First-principles data

formula  space group  case  theory  remark  overall reaction energy per atom removed [eV]
MgCl2 (bulk)  R-3m  etch reaction MgCl2(s) + 2 NH3(g) → Mg(NH2)2(g) + 2 HCl(g)  HSE06-D3(BJ)//r2SCAN+rVV10  only r2SCAN+rVV10 has a lab check's verdict  5.87
Cu(111) with an adatom  -  reaction Cu* + 2 Htfac(g) → Cu(tfac)2(g) + H2(g) (tfac = trifluoroacetylacetonate) at the added Cu atom (originally bonded to 3 Cu), 1.37 nm² cell  RPBE//r2SCAN+rVV10  not checked against measurements  0.43
bulk ScF3  Pm-3m  etch reaction ScF3(s) + TMEDA(g) → ScF3(TMEDA)(g) (TMEDA = tetramethylethylenediamine)  HSE06-D3(BJ)//r2SCAN+rVV10  only r2SCAN+rVV10 has a lab check's verdict  1.44
(0001)-oriented LaF3 surface  -  reaction La* + 3 F* + 2 Hhfac(g) → La vacancy + LaF(hfac)2(g) + 2 HF(g) at a top La atom (originally bonded to 9 F), 1.33 nm² cell  ωB97M-V//r2SCAN+rVV10  r2SCAN+rVV10 missed its lab check on which materials etch  5.41
(110)-oriented NiF2 surface  -  reaction Ni* + 2 F* + 2 Al(CH3)3(g) → Ni vacancy + Ni(CH3)2(g) + 2 AlF(CH3)2(g) at a top Ni atom (originally bonded to 5 F), 1.20 nm² cell  RPBE//r2SCAN+rVV10  r2SCAN+rVV10 missed its lab check on which materials etch; another spin state is close in energy  0.58
fluorinated bixbyite Y2O3(111) with 3.1 F/nm²  -  reaction Y* + 3 F* + 2 SiCl4(g) → Y vacancy + YFCl2(g) + 2 SiFCl3(g) at a top Y atom (originally bonded to 3 O and 3 F), 1.94 nm² cell  ωB97M-V//r2SCAN+rVV10  r2SCAN+rVV10 missed its lab check on which materials etch  8.00
ZnF2 (bulk)  P42/mnm  etch reaction ZnF2(s) + CO(g) → ZnF2(CO)(g)  HSE06-D3(BJ)//r2SCAN+rVV10  only r2SCAN+rVV10 has a lab check's verdict  2.34
amorphous HfO2 with 6.7 F per nm²  -  reaction Hf* + 4 F* + 2 HCOOH(g) → Hf vacancy + HfF2(HCOO)2(g) + 2 HF(g) at a top Hf atom (originally bonded to 5 F and 1 O), 1.19 nm² cell  RPBE//r2SCAN+rVV10  r2SCAN+rVV10 missed its lab check on which materials etch; one patch of a glass that a learned potential made; the surface is metastable, as it has a lower form  2.30
clean bixbyite In2O3(111)  -  reaction In* + 3 HCl(g) + CH3CN(g) → In vacancy holding 3 H + InCl3(CH3CN)(g) at a top In atom (originally bonded to 5 O), 1.78 nm² cell  r2SCAN+rVV10  not checked against measurements; the last uptake includes an O atom's return to its site  -2.28
AlF3 (bulk)  R-3c  etch reaction AlF3(s) + HNMe2(g) → AlF2(NMe2)(g) + HF(g)  ωB97M-V//r2SCAN+rVV10  only r2SCAN+rVV10 has a lab check's verdict  4.12
bulk YF3  Pnma  etch reaction YF3(s) + 2 Hacac(g) → YF(acac)2(g) + 2 HF(g)  rev-vdW-DF2//r2SCAN+rVV10  only r2SCAN+rVV10 has a lab check's verdict  3.07
HfF4(100)  -  reaction Hf* + 4 F* + SiH4(g) → Hf vacancy + HfHF3(g) + SiH3F(g) at a top Hf atom (originally bonded to 6 F), 1.52 nm² cell  ωB97M-V//r2SCAN+rVV10  r2SCAN+rVV10 missed its lab check on which materials etch  4.58
fluorinated m-HfO2(-111) with 18.3 F/nm²  -  reaction Hf* + 4 F* + 3 Zn(C2H5)2(g) → Hf vacancy + HfF(C2H5)3(g) + 3 ZnF(C2H5)(g) at a top Hf atom (originally bonded to already come out onto the surface, 6.3 Å from its site, and has 6 F), in a rebuilt form of the surface, 1.31 nm² cell  RPBE//r2SCAN+rVV10  r2SCAN+rVV10 missed its lab check on which materials etch; the surface has many rebuilt forms, and lower ones may exist; the surface is metastable, as it has a lower form  4.67
ZrF4 (β polymorph), (100) surface  -  reaction Zr* + 4 F* + H(Me2amd)(g) → Zr vacancy + ZrF3(Me2amd)(g) + HF(g) (Me2amd = N,N'-dimethylacetamidinate) at a top Zr atom (originally bonded to 6 F), 1.54 nm² cell  ωB97M-V//r2SCAN+rVV10  r2SCAN+rVV10 missed its lab check on which materials etch  3.76
(100)-oriented HfF4 surface  -  reaction Hf* + 4 F* + 2 HCOOH(g) → Hf vacancy + HfF2(HCOO)2(g) + 2 HF(g) at a top Hf atom (originally bonded to 6 F), 1.52 nm² cell  ωB97M-V//r2SCAN+rVV10  r2SCAN+rVV10 missed its lab check on which materials etch  3.90
(111)-oriented CaF2 surface  -  reaction Ca* + 2 F* + 2 CH4(g) → Ca vacancy + Ca(CH3)2(g) + 2 HF(g) at a top Ca atom (originally bonded to 7 F), 1.52 nm² cell  rev-vdW-DF2//r2SCAN+rVV10  r2SCAN+rVV10 missed its lab check on which materials etch  11.40
F-terminated β-Ga2O3(010) (11.6 F/nm²)  -  reaction Ga* + 3 F* + Ga(NMe2)3(g) → Ga vacancy + GaF2(NMe2)(g) + GaF(NMe2)2(g) at a top Ga atom (originally bonded to 3 F and 2 O), 1.37 nm² cell  HSE06-D3(BJ)//r2SCAN+rVV10  r2SCAN+rVV10 missed its lab check on which materials etch; the surface is metastable, as it has a lower form  3.86
NiCl2(10-14)  -  reaction Ni* + 2 Cl* + 2 Hacac(g) → Ni vacancy + Ni(acac)2(g) + 2 HCl(g) at a top Ni atom (originally bonded to 5 Cl), 1.44 nm² cell  ωB97M-V//r2SCAN+rVV10  r2SCAN+rVV10 missed its lab check on which materials etch; another spin state is close in energy  2.96
CuCl2 (bulk)  C2/m  etch reaction CuCl2(s) + 2 HBr(g) → CuBr2(g) + 2 HCl(g)  r2SCAN+rVV10  -  1.58
SnF4 (bulk)  I4/mmm  etch reaction SnF4(s) + HCl(g) → SnF3Cl(g) + HF(g)  r2SCAN+rVV10  -  1.72
amorphous Al2O3 surface with an F coverage of 7.2 nm⁻²  -  reaction Al* + 3 F* + SiBr4(g) → Al vacancy + AlF2Br(g) + SiFBr3(g) at a top Al atom (originally bonded to 2 O and 2 F), 1.11 nm² cell  ωB97M-V//r2SCAN+rVV10  r2SCAN+rVV10 missed its lab check on which materials etch; one patch of a glass that a learned potential made; the surface is metastable, as it has a lower form  2.83
fluorinated (10-10)-oriented wurtzite ZnO, fluorine areal density 11.9×10¹⁴ cm⁻²  -  reaction Zn* + 2 F* + 2 SiI4(g) → Zn vacancy + ZnI2(g) + 2 SiFI3(g) at a top Zn atom (originally bonded to 4 F and 1 O), 1.34 nm² cell  r2SCAN+rVV10  this method missed its lab check on which materials etch; the surface is metastable, as it has a lower form  -0.22
bulk LaCl3  P63/m  etch reaction LaCl3(s) + 2 CO(g) → LaCl3(CO)2(g)  r2SCAN+rVV10  -  2.55
rutile SnO2(110) fluorinated to a coverage of 9.3 F atoms/nm²  -  reaction Sn* + 4 F* + 2 Al(CH3)3(g) → Sn vacancy + SnF2(CH3)2(g) + 2 AlF(CH3)2(g) at a top Sn atom (originally bonded to 5 O and 1 F), 1.29 nm² cell  RPBE//r2SCAN+rVV10  r2SCAN+rVV10 missed its lab check on which materials etch; sensitive to the slab's thickness  -0.46